Computed values

AlCNbTi (space group P-6m2), -0.5% biaxial strain in the (0001) plane
functional: PBEsol
volume: 14 Å³/atom

Ag2NiSn (space group P4/nmm), -4.5% biaxial strain in the (001) plane, other dimensions held
functional: PBEsol
density of states within about 0.2 eV of the Fermi level: 0.426 states/eV per atom
mean in-plane stress, positive in tension: -14.95 GPa

Au2BaMn (space group P4/mmm)
functional: r2SCAN
density of states within about 0.2 eV of the Fermi level: 0.645 states/eV per atom
mean Fermi velocity: 5.096 10⁵ m/s
spin polarisation near the Fermi level: -39.25 %
largest spin moment on one atom: 4.348 μB

BaO6PbRu2 (space group Imm2)
functional: PBE
density of states within about 0.2 eV of the Fermi level: 0.411 states/eV per atom
spin polarisation near the Fermi level: -35.06 %
largest spin moment on one atom: 1.029 μB

FPW (space group P-6m2), at 3 GPa
functional: PBE+D3(BJ)
lattice constant a: 2.794 Å
lattice constant c: 12.49 Å
density: 9.195 g/cm³
mean distance to the nearest neighbour: 2.407 Å
shortest distance from P to its first shell of neighbours: 2.516 Å
longest distance from P to its first shell of neighbours: 2.794 Å

C3Mo3NbSi (space group Immm)
functional: LDA
volume: 12 Å³/atom

AlAsIn2P2 (space group Imm2), -2% uniaxial strain along [010]
functional: PBEsol
remark: without LO-TO splitting
top optical phonon: 426 cm-1

BiFe2O6P (space group R3m), no spin
functional: PBEsol
density of states within about 0.2 eV of the Fermi level: 0.855 states/eV per atom